When the complex formed by a strontium-for-hafnium substitution and a tungsten-for-hafnium substitution (SrHf–WHf) in ordered Hf<sub>0.5</sub>Zr<sub>0.5</sub>O<sub>2</sub> in Pc, monoclinic (polar orthorhombic phase, Hf and Zr in alternate (001) planes, charge -2, spin 1, about C1 symmetry, nucleus: W with 7 O at 2.00 to 2.20 Å, part of the defect and with the most spin) is calculated with DD-PBE0 on HSE06 geometries (remark: transition-metal guests' couplings missed their lab check; the orbital term is left out, and may be large; the isotropic part lacks core polarization), the axial ¹⁸³W hyperfine coupling b (A∥ = a + 2b) is 8.19 MHz.